DFT results

At the r2SCAN + T-matrix and Boltzmann transport level, tantalum on the silicon site in 4H-silicon carbide (4H structure, k site of the Si sublattice, defect charge +1, 1e20 defects per cm³, phonon-carrier scattering excluded) (remark: this method missed its lab check on dopants that give free carriers; the defect's scattering is probably a little low) shows a mean phonon-defect scattering rate τ⁻¹ at 2 THz from the force-constant perturbation VK alone of 0.20 ns⁻¹, a mean phonon-defect scattering rate τ⁻¹ at 3 THz from the force-constant perturbation VK alone of 1.1 ns⁻¹, a mean phonon-defect scattering rate τ⁻¹ at 4 THz from the force-constant perturbation VK alone of 3.7 ns⁻¹, a mean phonon-defect scattering rate τ⁻¹ at 6 THz from the force-constant perturbation VK alone of 29 ns⁻¹, a mean phonon-defect scattering rate τ⁻¹ at 8 THz from the force-constant perturbation VK alone of 88 ns⁻¹ and a mean phonon-defect scattering rate τ⁻¹ at 12 THz from the force-constant perturbation VK alone of 31 ns⁻¹.